{"compound": "Nb2Ru2Au", "space_group": "P4/mbm", "system": "nickel dopant on a gold site, substitution level 1/6", "method": "SevenNet-0 (machine-learned potential)", "ΔE_sub [eV]": 0.68}
{"compound": "La4Pt3Ag", "space_group": "Pmm2", "system": "Zn substituting for Ag, 1 in 4", "method": "GGA-PBEsol", "ΔE_sub [eV]": -0.06}
{"compound": "MgCd3S3Se", "space_group": "Pm", "system": "phosphorus dopant on a sulfur site (site 3 of 3), substitution level 1/12", "method": "GGA-PBEsol", "ΔE_sub [eV]": 2.64}
{"compound": "Au2Zn2In", "space_group": "I4/mmm", "system": "Pb substituting for In, 1 in 5", "method": "r2SCAN+SOC", "remark": "doubtful: it includes the strain energy of another functional's geometry", "ΔE_sub [eV]": 0.16}
{"compound": "elpasolite-type Rb2NaAlF6", "system": "lead dopant on an aluminum site, substitution level 1/4", "method": "GGA-PBEsol", "remark": "doubtful: two programs disagree under PBEsol", "ΔE_sub [eV]": 7.45}
{"compound": "Y5Ge3", "space_group": "P63/mcm", "system": "palladium dopant on a germanium site, substitution level 1/12", "method": "HSE", "ΔE_sub [eV]": 0.97}
{"compound": "LaRh2NiB", "space_group": "P2/m", "system": "cobalt dopant on a nickel site, substitution level 1/6", "method": "WC", "remark": "doubtful: it includes the strain energy of another functional's geometry", "ΔE_sub [eV]": 0.30}
{"compound": "Zn2TiO4", "space_group": "P4322", "system": "Te substituting for Zn (6-fold site), 1 in 8", "method": "r2SCAN+D3(BJ)-ATM", "ΔE_sub [eV]": 5.72}
{"compound": "AuAg8In3", "space_group": "P3m1", "system": "cadmium dopant on a silver site (site 7 of 8), substitution level 1/32", "method": "SOGGA11", "remark": "doubtful: it includes the strain energy of another functional's geometry", "ΔE_sub [eV]": -0.06}
{"compound": "CeIrGe3", "space_group": "I4mm", "system": "Si substituting for Ge (4-fold site), 1 in 15", "method": "LDA", "remark": "doubtful: it includes the strain energy of another functional's geometry", "ΔE_sub [eV]": -0.33}
{"compound": "ordered Cd0.75Hg0.25S", "space_group": "P-43m", "system": "gallium dopant on a mercury site, substitution level 1/4", "method": "TPSS", "remark": "doubtful: it includes the strain energy of another functional's geometry", "ΔE_sub [eV]": -0.61}
{"compound": "Pd5ZnP", "space_group": "P4/mmm", "system": "arsenic dopant on a phosphorus site, substitution level 1/4", "method": "vdW-DF2", "remark": "doubtful: it includes the strain energy of another functional's geometry", "ΔE_sub [eV]": 0.49}